Mo3VSe4Te4 (space group #6)
functional: DFT (PBEsol)
density of states within about 0.4 eV of the Fermi level: 0.382 states/eV per atom

PuAl2 (space group P6/mmm)
functional: DFT (PBEsol)
remark: not the ground state
formation energy: -0.4 eV/atom
measured: PuAl2 (Fd-3m): formation enthalpy -140 kJ/mol